Simulation summary

Task: estimate the r2SCAN+SOC result for the Cu-In-Sn compound CuInSn (R$\bar{3}$m, no. 166) (remark: doubtful: it includes the strain energy of another functional's geometry).
Answer: energy of formation 0.0 eV/atom

Task: estimate the PET-OMAD-S (machine-learned potential) result for SrBi$_2$S$_6$ (strontium bismuth sulfide) (P$\bar{3}$1m, no. 162).
Answer: energy of formation -0.3 eV/atom

Q: What does DFT-r2SCAN give for the Ca-Zr-Zn compound CaZr$_4$Zn$_5$ (P4/mmm, no. 123)?
A: The energy of formation is -0.3 eV/atom.

Task: estimate the DFT-r2SCAN result for the Ca-Sc-Cu-Au compound Ca$_3$ScCu$_3$Au (I4/mmm, no. 139).
Answer: energy of formation -0.2 eV/atom

Task: estimate the DFT-PBEsol result for the Cs-Mg-Sn compound Cs$_2$MgSn (Cmcm, no. 63).
Answer: energy of formation -0.2 eV/atom

Task: estimate the DFT (LDA) result for a nanosheet of Zr$_3$Se$_4$Te$_2$ (C2/m, no. 12) (1 layer) (remark: doubtful: it includes the strain energy of another functional's geometry).
Answer: energy of formation -1.2 eV/atom

Q: What does r2SCAN+D3(BJ) give for a nanosheet of PtSe$_2$Br$_2$ (C2/m, no. 12) (1 layer)?
A: The energy of formation is -0.4 eV/atom.

Task: estimate the PET-OMAD-S (machine-learned potential) result for Y2PtGa2 (C2/m).
Answer: energy of formation -0.9 eV/atom

Task: estimate the HSE06+D3(BJ) result for TaPtSe3Te (Cm).
Answer: energy of formation -0.5 eV/atom

Task: estimate the vdW-DF3-opt2 result for HfNbCN (P4mm, no. 99).
Answer: energy of formation -1.2 eV/atom

Task: estimate the DFT-PBEsol result for ZrS$_2$ (zirconium sulfide) (Fd$\bar{3}$m, no. 227).
Answer: energy of formation -1.6 eV/atom
In experiments on ZrS2 (P-3m1), the formation enthalpy is -135.3 kcal/mol, or -1.956 eV/atom (298 K).

Task: estimate the DFT-PBEsol result for La$_3$Ta$_2$N$_6$ (lanthanum tantalum nitride) (I4/mmm, no. 139).
Answer: energy of formation -1.5 eV/atom

Q: What does AM05 give for AgLiMnAsTe$_4$ (I$\bar{4}$, no. 82) (remark: doubtful: it includes the strain energy of another functional's geometry)?
A: The energy of formation is -0.1 eV/atom.

Q: What does DFT-PBEsol give for CaIrO3-type MgGeO$_3$?
A: The energy of formation is -2.1 eV/atom.
Experiment gives MgGeO3 (phase not stated) a formation enthalpy of -1208.3 kJ/mol, or -2.5046 eV/atom (298 K).

Task: estimate the DFT-r2SCAN result for Y$_3$NpH$_8$ (yttrium neptunium hydride) (Pm$\bar{3}$m, no. 221) (remark: not the ground state; doubtful: the cells may be in different spin or electronic states, so their differences needn't come from the stated change).
Answer: energy of formation -0.7 eV/atom

Q: What does DFT-PBEsol give for the Ba-In-Bi compound BaIn$_3$Bi (I4mm, no. 107)?
A: The energy of formation is -0.3 eV/atom.

Q: What does SevenNet-0 (machine-learned potential) give for ordered In$_{0.5}$Ga$_{0.5}$O (R$\bar{3}$m, no. 166)?
A: The energy of formation is -1.4 eV/atom.

Q: What does MACE-MPA-0+D3(BJ) (machine-learned potential) give for Sc$_6$IrO$_{12}$ (scandium iridium oxide) (R$\bar{3}$, no. 148)?
A: The energy of formation is -3.2 eV/atom.

Task: estimate the DFT-r2SCAN result for LiCaMgSiN$_3$ (C2/m, no. 12).
Answer: energy of formation -1.2 eV/atom

Task: estimate the DFT-PBEsol result for BaIrNiSi$_2$ (barium iridium nickel silicide) (I$\bar{4}$m2, no. 119).
Answer: energy of formation -0.7 eV/atom

Task: estimate the DFT-HSE06 result for the Ti-V-Mo-Co compound TiVMoCo (P4mm, no. 99) (remark: doubtful: it includes the strain energy of another functional's geometry).
Answer: energy of formation 0.0 eV/atom

Q: What does DFT-PBEsol give for Pt$_2$AgSe$_3$ (platinum silver selenide) (P$\bar{3}$m1, no. 164)?
A: The energy of formation is -0.3 eV/atom.

Task: estimate the DFT-r2SCAN result for Ba$_3$ReO$_6$ (barium rhenium oxide) (I4/m, no. 87).
Answer: energy of formation -2.6 eV/atom

Task: estimate the PET-OMAD-S (machine-learned potential) result for Y$_4$HfN$_5$ (yttrium hafnium nitride) (I4/m, no. 87).
Answer: energy of formation -1.9 eV/atom